LDA gives a thin (0001)-oriented layer of Fe7Ni2 (approx. thickness: 7 Å, orientation: {111} (parent cubic basis)) a magnetic moment of 2.05 μB/atom.
PBEsol gives a (0 0 1)-oriented rock salt NpAs surface (slab thickness = 8.6 Å) a magnetic moment of 1.93 μB/atom.
r2SCAN gives a (10-10)-oriented Rh5Co surface in P-3m1, #164 (slab thickness = 6.9 Å) (remark: doubtful) a magnetic moment of 0.47 μB/atom.
r2SCAN gives CoSb2F12 in P-1, #2 a magnetic moment of 0.20 μB/atom.
PBEsol predicts that a thin (001)-oriented layer of Fe2Pt (roughly 11 Å in thickness, outermost Fe sites occupied by Ni) has a magnetic moment of 1.64 μB/atom.
PBEsol predicts that a (1 1 0)-oriented Ta2VFe surface in P4/mmm, #123 (slab thickness = 8.7 Å) has a magnetic moment of 0.16 μB/atom.
r2SCAN+rVV10 gives a (10-10)-oriented PtNi3 surface in R-3m, #166 (slab thickness = 6.8 Å) a magnetic moment of 0.73 μB/atom.
r2SCAN gives the (10-10) surface of CrIr2 in P-62m (6.2 Å film) a magnetic moment of 0.72 μB/atom.